{"formula": "amorphous-phase InGaZnO4", "case": "O atom (bonded to 4 In; 2.89 Å from the defect) at an O vacancy holding one H (charge +1; as H on metal; the missing O was bonded to 1 In, 1 Ga and 1 Zn; nearest metals In at 1.9 Å, Ga at 2.3 Å, Zn at 2.4 Å, In at 2.8 Å and In at 3.4 Å)", "xc": "DFT (r2SCAN)", "remark": "not checked against measurements; a learned potential made the glass; without the cell's charged background, about 0.2 eV higher per unit of positive charge; with the core hole its sign may differ", "initial-state O 1s binding-energy shift (relative to its element's mean in the defect-free film) [eV]": 0.06, "initial-state O 1s binding-energy shift (relative to the same atom without the defect) [eV]": -0.36}